First-principles data

hexagonal Co3Ti(0001) in P63/mmc, 14.4 Å thin film by r²SCAN (remark: doubtful) => surface energy 2.4 J/m²
Ti4RhPd in P4/mmm, (101) surface, 11.6 Å film by GGA-PBEsol => surface energy 2.3 J/m²